* Al₂Mo (No. 180): DFT-r2SCAN heat of formation -0.17 eV/atom